Calculated properties

## GaAlN₂ (space group P3m1, #156), (112̄0) slab, 7.9 Å thick layer
vdW-DF results
E_vac − E_VBM: 5.74 eV

## hexagonal MnCoGe (space group P6₃/mmc, #194), (112̄0) slab, 6.1 Å thick layer
GGA-PBEsol results
WF: 4.59 eV

## MnCoPdNi (space group Pmm2, #25)
GGA-PBE results
lowest zone-center optical phonon frequency (negative if imaginary): 124.3 cm⁻¹

## Sn₂SSe (space group R3̄m, #166), (112̄0) slab, 8.3 Å thick layer
GGA-PBEsol results
conduction band minimum below the vacuum level: 3.83 eV

## NbWS₄ (space group Cm, #8), two-dimensional (2D) nanosheet, 1-layer
PBE+D3(BJ) results
WF: 5.84 eV

## MoWO₆ (space group P4mm, #99), N incorporated on the O sublattice (NO) (next to 1 W), substitution level 1/24
r²SCAN results
total spin moment per cell: 1 Bohr magnetons
max. atomic spin moment m_s: 0.495 Bohr magnetons

## Bi5SbTe9, sheet
r²SCAN results
lattice parameter a: 4.382 Å
unit-cell edge length b: 11.62 Å
out-of-plane distance between the outermost atoms: 7.543 Å

## MgCoO₂ (space group Pmn2₁, #31), (100) slab, 9.8 Å thick layer
GGA-PBE results
remark: not the ground state
avg. NN distance r_NN: 1.918 Å
vertical distance between the film's topmost and bottommost nuclei: 8.178 Å
min. internuclear distance: 1.837 Å

## Ag2F (space group P-3m1)
GGA-PBE results
average DOS within approximately ±0.2 eV of the Fermi level: 0.115 states/eV per atom

## GaAlO₃ (space group Cc, #9), (010) slab, 11.2 Å thick layer
r²SCAN results
conduction band minimum below the vacuum level: 3.70 eV

## InGaSSe, As substituting for S in a sheet, 1 in 9
GGA-PBEsol results
remark: doubtful
total spin moment per cell: 1 Bohr magnetons

## In6PAs5 (space group P3m1), C substituting for As (site 2 of 5), 1 in 20
MACE-MPA-0 (machine-learned potential) results
substitution energy E_sub: 2.88 eV

## monoclinic ZrO₂ (space group P2₁/c, #14), (001) slab, 7.8 Å thick layer
GGA-PBEsol results
E_vac − E_VBM: 7.16 eV

## GaAlPSb (space group P3m1, #156), (112̄0) slab, 4.1 Å thick layer
GGA-PBE results
surface energy: 0.35 J m⁻²

## HfZrS4 (space group C2/m), sheet, 2 layers
DFT-LDA results
conduction band minimum below the vacuum level: 5.59 eV

## WMoS₂Se₂ (space group P6̄m2, #187), Nb incorporated on the Mo sublattice (NbMo), substitution level 1/4
r²SCAN+rVV10 results
remark: doubtful: it includes the strain energy of another functional's geometry
substitution energy E_sub: -0.81 eV

## Cs₄SnGeI₁₁Cl (space group Cm, #8)
PET-OMAD-S (machine-learned potential) results
highest Γ-point phonon frequency of the simulation cell: 256.8 cm⁻¹
enthalpy of mixing ΔH_mix from the R3̄m end members Cs₄SnGeCl₁₂ and Cs₄SnGeI₁₂: 6.578 meV atom⁻¹

## TiMoN2 (space group P-3m1), (10-10) surface, 4.9 Å film
r²SCAN results
average DOS within approximately ±0.2 eV of the Fermi level: 0.476 states/eV per atom

## Hf₄Al₂CN (space group P3̄m1, #164), neutral vacant N site (VN), 32-atom cell, chemical potentials of the pure elements
PET-OMat-S (machine-learned potential) results
defect formation energy: 4.15 eV

## RuRhAl₂ (space group Pm, #6), neutral vacant Ru site (VRu) (site 1 of 3), 24-atom simulation cell
GGA-PBE results
remark: doubtful
average DOS within approximately ±0.4 eV of the Fermi level: 0.305 states/eV per atom

## CoNiSi₄ (space group P4/mmm, #123), Mn incorporated on the Co sublattice (MnCo), substitution level 1/4
GGA-PBEsol results
lattice parameter a: 3.780 Å
length of lattice vector c: 5.346 Å
mean dopant–neighbour distance over the 8 closest atoms: 2.301 Å
relative change in mean atomic volume: 0.698 %

## KNdTe2 (space group R-3m), (11-20) surface, 4.6 Å film
r²SCAN+D4 results
max. atomic spin moment m_s: 2.788 Bohr magnetons

## Mg2STe (space group P3m1), (11-20) surface, 4.3 Å film
DFT-LDA results
E_vac − E_VBM: 5.75 eV

## rutile SnO₂ (space group P4₂/mnm, #136), (100) slab, 4.8 Å thick layer
RPBE results
surface energy: 0.84 J m⁻²

## LaYO₃ (space group P3m1, #156), neutral vacant O site (VO) (12-fold site), 30-atom cell, chemical potentials of the pure elements
MACE-MPA-0 (machine-learned potential) results
defect formation energy: 5.89 eV

## CrPd₃Co₂O₆ (space group C2/m, #12), (010) slab, 4.3 Å thick layer
GGA-PBEsol results
surface energy: 1.57 J m⁻²

## Al₄PN₃ (space group P4̄3m, #215)
GGA-PBE results
bulk modulus B: 145 GPa

## L12 Fe3Pt (space group Pm-3m), (111) surface, 4.2 Å film
GGA-PBEsol results
avg. NN distance r_NN: 2.556 Å
vertical distance between the film's topmost and bottommost nuclei: 2.119 Å
min. internuclear distance: 2.544 Å

## Bi₅SbSe₄Te₅ (space group P3m1, #156)
PBE+D3(BJ) results
bulk modulus B: 39 GPa

## gamma-TiCu (space group P4/nmm), (001) surface, 17.5 Å film
DFT-LDA results
average DOS within approximately ±0.2 eV of the Fermi level: 0.976 states/eV per atom

## β-Ge3N4 (space group P63/m), neutral Ge interstitial, 28-atom cell
GGA-PBEsol results
max. displacement of host atoms: 0.055 Å

## HfAl₃ (space group C2/m, #12), Si incorporated on the Al sublattice (SiAl) (site 1 of 3), substitution level 1/24
PET-OMat-S (machine-learned potential) results
substitution energy E_sub: 0.06 eV